First-principles data

formula, method, remark, electron barrier [eV], hole barrier [eV]
Os on InAs(110), r2SCAN with HSE06 band edges, this method failed a lab check: a barrier's change between two contacts on one III–V crystal; this method failed a lab check: a barrier's change between two nitrides or other such compounds on Si or Ge, -0.83, 1.08